[r2SCAN+rVV10 on rescaled r2SCAN geometries] VN [P-6m2, hexagonal], Cl at an interstitial site (Cl_i), Cl_N plus the kicked-out N atom, p_Cl2 = 1 bar, competing compounds not considered (remark: not checked against measurements; the lowest interstitial has a host atom off its site, which may take a high barrier to reach; in the undisturbed crystal it would dissolve less, bind to vacancies much more strongly and perhaps move faster; the small cell strains the interstitial, raising its energy): log10 of the chlorine solubility (atoms per host atom) at 100 °C = -121.0, log10 of the chlorine solubility (atoms per host atom) at 400 °C = -69.2, log10 of the chlorine solubility (atoms per host atom) at 800 °C = -45.1